First-principles data

| compound | symmetry | system | theory | largest moment of an atom by r2SCAN+U+V [μB] |
|---|---|---|---|---|
| KMnPdF5 | Amm2 | element: Pd | r2SCAN+U+V (U and V by linear response) | 4.20 |
| orthorhombic K₂CrSe₂ | Immm, No. 71 | element: Cr | r2SCAN+U+V (U and V by linear response) | 3.69 |
| tetragonal Cs₂CuMnF₆ | I4/mmm, No. 139 | element: Cu | r2SCAN+U+V (U and V by linear response) | 4.13 |
| tetragonal WMoF₆ | P4/mmm, No. 123 | element: W | r2SCAN+U+V (U and V by linear response) | 1.74 |